Computed values

HSE06 hybrid DFT run on Mg and Zr co-doped wurtzite AlN (12.5% and 12.5% of cation sites, respectively), stress-free, one quasi-random Al36Mg6Zr6N48 cell (remark: not checked against measurements) finished: unit-cell edge length a = 3.216 Å, c-axis lattice constant = 4.995 Å
GGA-PBEsol run on polar orthorhombic (Pca21) ZrO₂ with Ca on 3.12% of the cation sites and Nb on 6.25% of the cation sites, stress-free, one quasi-random Zr29Nb2CaO64 cell (remark: not checked against measurements) finished: unit-cell edge length a = 5.257 Å, b-axis length = 5.046 Å, c-axis lattice constant = 5.071 Å